α-cristobalite SiO2(101) with 4.9 single silanols per nm², etch step (*O)3Si(OH) + H2O(g) + H2O(g) → (*O)2Si(OH)2 + *OH + H2O(g) (H2O breaking the Si-O back bond, with a second H2O as the proton's relay), 1.63 nm² cell / ωB97M-V//r²SCAN+rVV10 (remark: not checked against measurements; a better way to the gas may need less) / energy change on desorption of the gaseous product 0.38 eV
silicon (100)-(2×1) surface, dimer dangling bonds each saturated by one H, reaction Si-H* + Ir(acac)3 → Si-Ir(acac)2* + Hacac (ligand exchange on a hydrogen-ended surface), 1.18 nm² surface cell / r²SCAN+rVV10 (remark: not checked against measurements) / ΔE_des of the gaseous product 0.99 eV
hydroxylated monoclinic HfO2(-111) with 2.3 terminal and 2.3 bridging OH/nm², reaction O-Hf(NEt2)3* + H2O → O-Hf(NEt2)2(OH)* + HNEt2 (co-reactant's ligand exchange; following O-H* + Hf(NEt2)4 → O-Hf(NEt2)3* + HNEt2; the grafted Hf is bonded to two O of the surface), 1.31 nm² surface cell / HSE06-D3(BJ)//r²SCAN+rVV10 (remark: not checked against measurements; includes a rearrangement after desorption) / ΔE_des of the gaseous product -0.79 eV
Si(001)-(2×1)-Cl surface, reaction SiH4(g) + Cl* → SiH3* + HCl(g) (exchange with a surface group; the two bonds swap partners) at a surface Ge atom next to Ge, 2.36 nm² surface cell / rev-vdW-DF2//r²SCAN+rVV10 (remark: not checked against measurements; includes a rearrangement after desorption; other bonds change too) / ΔE_des of the gaseous product -0.15 eV
beta-Si3N4 (0001) surface, 6.0 NH2/nm² + 6.0 NH/nm², reaction N-H* + Sn(NMe2)4 → N-Sn(NMe2)3* + HNMe2 (first ligand exchange), 1.50 nm² surface cell / r²SCAN+rVV10 (remark: not checked against measurements; includes a rearrangement after desorption) / ΔE_des of the gaseous product -0.27 eV